Calculated properties

- ZrGeO4 [I41/a, tetragonal], temperature: 600: HSE06 highest principal lattice thermal conductivity at 600 K from the Peierls–Boltzmann equation with the HSE06 hybrid functional 7.52 W/(m·K), mean phonon thermal conductivity κph at 600 K for isotopically pure material (Boltzmann transport, HSE06) 6.71 W/(m·K), Γ_4ph/Γ_total of heat-carrying modes (600 K, BTE, HSE06) 4.3 %, thermal-conductivity-weighted median phonon mean free path at 600 K from HSE06 BTE calculations 13.5 nm, phonon thermal conductivity along a at 600 K from the BTE with HSE06 force constants 7.52 W/(m·K), κL along b at 600 K (BTE, HSE06) 7.52 W/(m·K)
- Ba2GeP2 [P21/c, monoclinic], temperature: 600: HSE06 highest principal lattice thermal conductivity at 600 K from the Peierls–Boltzmann equation with the HSE06 hybrid functional 1.02 W/(m·K), mean phonon thermal conductivity κph at 600 K for isotopically pure material (Boltzmann transport, HSE06) 0.95 W/(m·K), Γ_4ph/Γ_total of heat-carrying modes (600 K, BTE, HSE06) 10.9 %, thermal-conductivity-weighted median phonon mean free path at 600 K from HSE06 BTE calculations 16.2 nm, phonon thermal conductivity along a at 600 K from the BTE with HSE06 force constants 0.89 W/(m·K), κL along b at 600 K (BTE, HSE06) 0.94 W/(m·K)
- Mg3NiO4 [Pm-3m, cubic], temperature: 600: HSE06 (remark: without scattering by spins) highest principal lattice thermal conductivity at 600 K from the Peierls–Boltzmann equation with the HSE06 hybrid functional 16.69 W/(m·K), mean phonon thermal conductivity κph at 600 K for isotopically pure material (Boltzmann transport, HSE06) 17.02 W/(m·K), phonon thermal conductivity along a at 600 K from the BTE with HSE06 force constants 16.69 W/(m·K), κL along b at 600 K (BTE, HSE06) 16.69 W/(m·K), κL along c at 600 K (HSE06, phonon BTE) 16.69 W/(m·K)
- MgGeAs2 [I-42d], temperature: 600: HSE06 highest principal lattice thermal conductivity at 600 K from the Peierls–Boltzmann equation with the HSE06 hybrid functional 7.69 W/(m·K), mean phonon thermal conductivity κph at 600 K for isotopically pure material (Boltzmann transport, HSE06) 7.13 W/(m·K), Γ_4ph/Γ_total of heat-carrying modes (600 K, BTE, HSE06) 17.9 %, thermal-conductivity-weighted median phonon mean free path at 600 K from HSE06 BTE calculations 76.9 nm, phonon thermal conductivity along a at 600 K from the BTE with HSE06 force constants 6.75 W/(m·K), κL along b at 600 K (BTE, HSE06) 6.75 W/(m·K)
- Mg6TiO8 [Fm-3m, cubic]: HSE06 highest principal lattice thermal conductivity at 600 K from the Peierls–Boltzmann equation with the HSE06 hybrid functional 5.71 W/(m·K)